Simulation summary

We ran PBEsol on rhombohedral CdSb2PbO6 (#146) and found that its volume is 16 Å³/atom.
When Cs3KAg2P2 (Pm) is calculated with PBEsol, the volume is 32 Å³/atom.